DFT results

MnFe2PtNi2 (space group Pm), Li substituting for Ni (next to 6 Fe, 2 Mn, 3 Ni and 1 Pt), 8.33% Li | GGA-PBEsol (remark: doubtful: the k-mesh, or the interpolation on it, may be too coarse) | total spin moment ms of the cell 59.81 μB
SrCuBi (space group P-6m2), (11-20) surface, 9.1 Å film | r2SCAN+rVV10+SOC | electron affinity (EA) 3.3 eV